Simulation summary

rhombohedral Ir4Zr3Mg (space group R-3m, rhombohedral)
functional: DFT (r2SCAN)
states at the Fermi level per eV per atom of its element (Zr 4d): 0.54
states at the Fermi level per eV per atom of its element (Ir 5d): 0.87

monoclinic Ta5ScC5 (space group C2/m, monoclinic)
functional: DFT (r2SCAN)
formation energy: -0.75 eV per atom

tetragonal IrRhBiO6 (space group P4_2nm, tetragonal)
functional: hybrid DFT (HSE06)
computed band gap: 0.00 eV

tetragonal W3V4Ti (space group P4/mmm, tetragonal)
functional: DFT (r2SCAN)
volume: 14.6 Å³ per atom

Hf4FeNi (space group I422)
functional: DFT (r2SCAN)
elastic constant (C11): 155 GPa
elastic constant (C12): 139 GPa
elastic constant (C13): 86.2 GPa
elastic constant (C33): 200 GPa
elastic constant (C44): 35.0 GPa
elastic constant (C66): 40.6 GPa

rhombohedral ZnPt2Pa (space group R-3m, rhombohedral)
functional: DFT (r2SCAN)
permittivity at 633 nm (ε1): 1.6
permittivity at 633 nm (ε2): 23

orthorhombic Al7Cu5Mg (space group Imm2, orthorhombic)
functional: DFT (r2SCAN)
reflectance (450 nm): 74 %
reflectance (550 nm): 72 %
reflectance (633 nm): 66 %
reflectance (650 nm): 66 %

trigonal PtPdHf (space group P-3m1, trigonal)
functional: DFT (r2SCAN)
permittivity at 633 nm (ε1): 1.7
permittivity at 633 nm (ε2): 14

KCaHoBr6 (space group P-31c)
functional: r²SCAN+rVV10
mean electron effective mass: 3.50 electron masses

monoclinic W2CaO6 (space group C2/m, monoclinic)
functional: r²SCAN+U
magnetisation: 0.20 T

cubic AlWV6 (space group Pm-3, cubic)
functional: DFT (r2SCAN)
field gradient Vzz (V): -3.89 ×10²¹ V/m²
field gradient's asymmetry (V): 0.74
quadrupole coupling size (V): 4.89 MHz
highest NQR line (V): 0.987 MHz
field gradient Vzz (W): 0.00 ×10²¹ V/m²
field gradient Vzz (Al): 0.00 ×10²¹ V/m²

triclinic C16H12Mn3N2O16 (space group P-1, triclinic)
functional: r²SCAN+rVV10
computed band gap: 1.08 eV